Compound, System, Theory, Remark, Transition level above valence band of Si0.75Ge0.25 (+2/+1) [eV], Transition level below conduction band of Si0.75Ge0.25 (+2/+1) [eV], Transition level above valence band of Si (+2/+1) [eV], Transition level below conduction band of Si (+2/+1) [eV], Transition level above valence band of Si0.75Ge0.25 (-1/-2) [eV], Transition level below conduction band of Si0.75Ge0.25 (-1/-2) [eV]
Au on Si's site near the interface of pseudomorphic Si0.75Ge0.25 on Si(001), "depth 2.0 Å in Si (interface 1), site coordinated by 4 Si", HSE06, one site in one model; one charge is only metastable, -0.35, 1.26, -0.09, 1.22, 0.90, 0.01